Calculated properties

A zinc-on-platinum substitution in Cu2PtFe (I-4m2, no. 119) (1 in 8) was studied in DFT (PBEsol), where its N(E) within ~0.4 eV of EF equals 0.728 states/eV per atom, its spin polarization near the Fermi level equals -56.95 %, its total magnetic moment per cell equals 25.81 Bohr magnetons and its largest single-site spin moment (m_max) equals 2.928 Bohr magnetons.

Within SevenNet-l3i5 (machine-learned potential), V2HfB6 (P6/mmm, no. 191) is found to have a second-order elastic constant C44 of 122.9 GPa, a Poisson's ratio νH in the Hill approximation of 0.274, a polycrystalline longitudinal sound velocity of 8.001 km s⁻¹, a S-wave velocity of the polycrystalline material of 4.465 km s⁻¹ and a Debye temperature from elastic constants of 722.0 K.

Zn substituting for Al in Pt4Pd3Al (C2/m) (1 in 4) was studied in hybrid DFT (HSE06), where its N(E) within ~0.4 eV of EF equals 0.728 states/eV per atom.

Within BLYP, a molybdenum-on-magnesium substitution in MgGeO3 ilmenite (1 in 8) (remark: doubtful: it includes the strain energy of another functional's geometry) is found to have a substitution energy of 5.51 eV.

The (010) surface of Ti2VSi3 (Amm2) (5.6 Å film) was studied in DFT (r2SCAN), where its N(E) within ~0.2 eV of EF equals 0.640 states/eV per atom.

A sheet of Mn2SnS6 (C2/m) (2 layers) was studied in HISS, where its electron affinity equals 5.79 eV.

GaCu2Mn (P4/mmm, no. 123) was studied in DFT (r2SCAN), where its a equals 3.689 Å and its lattice constant c equals 3.767 Å.

AlNb7B6 (C2, no. 5) (middle pair) was studied in HSE12, where its N(E) within ~0.4 eV of EF equals 0.195 states/eV per atom.